Crystal  Symmetry  Case  Theory  Remark  Result
the reaction Ir(cod)(Cp)* + O* → Ir(cyclo[CCHCHCHCH])(cod)* + OH* on Ir(111)  -  cod: 1,5-cyclooctadiene  harmonic transition-state theory on r2SCAN+rVV10//rev-vdW-DF2  the same calculation in rev-vdW-DF2 missed its lab check on barriers; an adsorbate's ring lies on the surface, and has nearly left its metal; a lower path, on which other bonds change too, may exist; only an estimate, as no saddle converged  log10 of the reverse rate coefficient in s⁻¹ per surface site at 300 °C, for unit coverages of the reacting species -17.2
bare alpha-Al₂O₃ (0001)  -  surface O atom (bonded to 2 Al, and to C of the adsorbate; 0.4 Å above the adsorbate-free surface's top heavy atom) beside intact adsorbed dicobalt hexacarbonyl tert-butylacetylene, 0.73 nm⁻² coverage  r2SCAN+rVV10  a bond of the surface opens  smallest bond length d(O–Al) 1.85 Å; maximum bond distance r_max(O–Al) 2.08 Å; O–C bond length to the adsorbate 1.36 Å
CaF₂(111)  -  reaction Ca* + 2 F* + HCOOH(g) → Ca vacancy + CaF(HCOO)(g) + HF(g) at a top Ca atom (originally bonded to 7 F), 1.52 nm^2 surface supercell  ωB97M-V//r2SCAN+rVV10  r2SCAN+rVV10 missed its lab check on which materials etch  overall reaction energy, normalized per atom removed 6.19 eV
amorphous 4:1:1 indium-gallium-zinc oxide  -  In atom (bonded to 6 O; 3.69 Å from the defect) at an O vacancy holding one H (charge +1; as H on metal; the missing O was bonded to 3 In; nearest metals In at 2.1 Å, In at 2.2 Å, In at 2.9 Å, In at 3.7 Å and In at 3.7 Å)  r2SCAN  not checked against measurements; a learned potential made the glass; without the cell's charged background, about 0.2 eV higher per unit of positive charge; with the core hole its sign may differ  In 1s binding energy shift in the initial-state approximation, relative to the In mean in the pristine film -0.48 eV; initial-state In 1s core-level binding energy shift relative to the same atom in the defect-free structure 0.04 eV
β-Si₃N₄(10-10) (NH₂: 4.5 nm⁻², NH: 4.5 nm⁻²)  -  etch step (*N)2SiF2 + HF(g) + H2O(g) → (*N)SiF3 + *NH + H2O(g) (HF breaking the Si-N back bond, with H2O as the proton's relay; once the site has reacted with 1 HF), supercell cross-section 1.32 nm²  rev-vdW-DF2//r2SCAN+rVV10  not checked against measurements; other bonds change too  overall reaction energy at the best site identified (reactants and products both separated) -1.06 eV
LaCl₃(10-10)  -  reaction La* + 3 Cl* + 2 THF(g) → La vacancy + LaCl3(THF)2(g) at a top La atom (originally bonded to 8 Cl), 1.96 nm^2 surface supercell  RPBE//r2SCAN+rVV10  not checked against measurements  overall reaction energy, normalized per atom removed 0.80 eV
reactant adduct in the vapor-phase protolysis step Al(C₂H₅)₂(OH) + H₂O → Al(C₂H₅)(OH)₂ + C₂H₆  -  spin singlet  PBE0-D3(BJ)//ωB97X-D3(BJ)  not checked against measurements  relative enthalpy at 298 K (vs. separated reactants) -71.7 kJ mol⁻¹
beta-gallium oxide  C2/m  Mo dopant on a Ga site, charge 0, spin 3/2, on the Ga site with 6 O at a mean 2.00 Å, about Cs symmetry, nucleus: Ga with 4 O at 1.83 to 1.86 Å, 3.33 Å from the atom with the most spin  HSE06  the isotropic part lacks core polarization  ⁶⁹Ga principal hyperfine coupling constant (smallest in magnitude) 14.2 MHz; middle principal value of A(⁶⁹Ga) by magnitude 14.6 MHz; ⁶⁹Ga A-tensor eigenvalue of largest magnitude 16.7 MHz